First-principles data

NaSnTe2 (I4/mcm) was studied in DFT-r2SCAN, where its volume equals 32 Å³/atom.
Within PET-OMat-S (machine-learned potential), SbB₃N₄ (Cm) is found to have a volume of 10 Å³/atom.
BaSbAs₂ (C2/m) (at 4 GPa) was studied in DFT-PBEsol, where its volume equals 26 Å³/atom.
RuSe₄ (C2/m) (+3% biaxial strain in the (001) plane, other dimensions held) was studied in rev-vdW-DF2, where its density of states within about 0.2 eV of the Fermi level equals 0.305 states/eV per atom, its energy relative to the unstrained cell equals 18.29 meV/atom and its mean in-plane stress, positive in tension equals 4.399 GPa.